A Si atom (in H8NSi3; bonded to 3 H and N, and to Cu of the surface) of reacted trisilylamine (split into H8NSi3 (on Cu and O) and H (on Cu)) on pristine Cu2O(111) (0.81 nm⁻² coverage) was studied in PBEsol ΔSCF on r2SCAN+rVV10 geometries (remark: its lab check passed, but had no case like this; another termination may be more stable; the surface is metastable, as it has a lower form; other products may be lower), where its Si 2p3/2 BE (vs. E_vac of the adsorbate-free surface, one-point calibration to experiment) equals 106.55 eV.

the aqueous cleavage of the Si-H bond of Si(OH)-H on an edge of a ten-atom cage cut from silicon and capped with H, as on a (100) face (a cluster model of silicon) by F⁻ with NH4⁺ (associative mechanism, 3 additional explicit waters, preformed etchant complex at 1 mol/L) was studied in PBE0-D3(BJ)/SMD//B3LYP-D4 (remark: this method missed its lab check; the vibrations don't confirm a saddle), where its ΔG‡(TS1) vs. separated reactants (Si–F formation, 25 °C) equals 49.3 kJ/mol.

Within r2SCAN+rVV10, (2,4-dimethylpentadienyl)(ethylcyclopentadienyl)ruthenium adsorbed on bare RuO2(110) (intact molecule, surface coverage 0.85 nm^-2) (remark: this method missed its lab check; partly dissociated, with a bond stretched by over 18%; the slab's magnetism is unchecked; the slab's magnetism is probably much exaggerated) is found to have a ΔE_ads (negative means binding) of -2.51 eV.

(100) cleavage through a layer of substitutional Bi on Mo sites in Mo (Im-3m) (2.52 Bi atoms/nm² (1 per 4 primitive surface cells), charge-neutral supercell, cleaved between atomic layers 1.58 Å apart, Bi on the relaxed cleavage surface) was studied in DFT (r2SCAN) (remark: r2SCAN probably overstates the clean faces' magnetism), where its net Bader charge of bismuth equals -0.30 e, its minimum Bi-Mo distance equals 3.037 Å and its Bi height above the topmost host atom equals 0.67 Å.

the reaction Si3H8* → SiH3SiH2SiH2* + H* on Si-terminated MnP-type RhSi(011) (axes b < a < c) precovered with 4.4 CH2CHCH2 per nm² (lateral cell area: 1.58 nm²) was studied in r2SCAN+rVV10//rev-vdW-DF2 (remark: not checked against measurements; a bond is so stretched that an adsorbate may be little more than its pieces; the layer rearranges into a higher form than its reference, and a lower one may exist), where its energy change of the surface reaction, each species adsorbed on its own equals -1.70 eV.

Within rev-vdW-DF2//r2SCAN+rVV10, the reaction Ga(tfac)* + Htfac(g) → Ga(tfac)2* + H* (on O) (tfac = trifluoroacetylacetonate) at a top Ga atom (originally bonded to 3 O) on unmodified β-Ga2O3(010) surface (A = 1.37 nm² per surface cell) (remark: not checked against measurements; a state may be metastable; crowded by its periodic images; the surface is metastable, as it has a lower form) is found to have a reaction energy ΔE for taking up the ligand of -2.15 eV.

the post-reactive complex in the gas-phase reaction of CrO2Cl2 with N2H4 to give CrO2(NH2NH)Cl and HCl (spin multiplicity 1) was studied in r2SCAN-D4//ωB97X-D3(BJ) (remark: not checked against measurements; spin-contaminated), where its H_rel (298 K, separated reactants as zero) equals -43.9 kJ/mol.

Within DD-PBE0 on HSE06 geometries, Al on Mg's site next to Ti on Mg's site in MgO (Fm-3m) (charge +1, spin 1, about C2v symmetry, nucleus: O with 5 Mg at 2.08 to 2.12 Å and 1 Ti at 2.14 Å, 2.14 Å from the atom with the most spin, mean of 2 alike) is found to have an a_iso(¹⁷O) of 0.12 MHz, a ¹⁷O dipolar hyperfine coupling T (A∥ = a_iso + 2T) of -1.78 MHz and an integrated spin magnetization in the atom's Voronoi volume of 0.033 electrons.

Within transition-state theory with Eckart tunneling on ωB97M-V//ωB97X-D3(BJ), the gas-phase conversion of InCl3 to InBrCl2 via protonolysis by HBr with release of HCl (remark: this method missed its lab check on rates; overstated, as the saddle lies below the reactants) is found to have a log10(k_∞/k_coll) at 100 °C of -1.9, a log10(k_∞/k_coll) at 200 °C of -2.3, a log10(k_∞/k_coll) at 300 °C of -2.5 and a log10(k_∞/k_coll) at 400 °C of -2.7.

Within hybrid DFT (HSE06), the La-Ta pair (La_Zr–Ta_Zr) in monoclinic ZrO2 (charge state +1, total spin 1/2, approximate point group C1) (remark: a lower, rearranged state exists) is found to have a combined contribution of all lanthanum atoms to the net spin magnetisation of 0.02 electrons, a combined contribution of all oxygen atoms to the net spin magnetisation of 1.02 electrons, a combined contribution of all tantalum atoms to the net spin magnetisation of -0.02 electrons and a combined contribution of all zirconium atoms to the net spin magnetisation of -0.02 electrons.

Within r2SCAN+rVV10, the reaction Si-N + HCl → Si-Cl + H-N of one molecule with one Si-N bond in silicon-rich amorphous SiN:H containing 13 at.% hydrogen (modeled as Si52N56H16) (at one 1.76 Å bond picked for a low transition state, with the attacked Si bonded to 3 N and 1 Si, and the leaving N to 3 Si at angles of 106° and 117° to the bond, at the transition state) (remark: the glass is a bond-switching model; the highest of 2 saddles; the attacked bond doesn't fully break) is found to have a magnitude of the imaginary frequency with all other glass atoms fixed of 226 cm^-1, an internuclear distance r between the attacked silicon and the leaving nitrogen of 1.80 Å, a distance between the attacked Si and the Cl of the molecule of 3.50 Å, a Cl(molecule)–H(transferred) distance of 1.44 Å and a distance between the leaving-group nitrogen and the transferring hydrogen of 1.49 Å.

Within r2SCAN ΔSCF, an Ir dopant on a Ga site (Ir_Ga) in wurtzite GaN (charge +2, atom: Ga with 4 N at 1.92 to 2.02 Å, 3.2 Å from the defect) (remark: such values missed their lab check, which had only other elements) is found to have a binding-energy shift of the Ga 2p photoemission peak from its position in the defect-free material of 0.84 eV, a Ga 2p BE shift due to initial-state effects, relative to the perfect lattice of 0.93 eV and a screening contribution to the Ga 2p binding-energy shift with respect to the pristine crystal of -0.09 eV.